Computed values

| compound | symmetry | functional | frequency of the highest polar LO mode [1/cm] |
|---|---|---|---|
| P2 Si1 Sr1 | No. 122 | r²SCAN | 525 |
| Au1 Ba2 N1 | No. 166 | r2SCAN and r2SCAN+rVV10 | 395 |